{"formula": "Ti2InN", "sg": "R3m", "xc": "MS-B86bl", "volume [Å³/atom]": 14}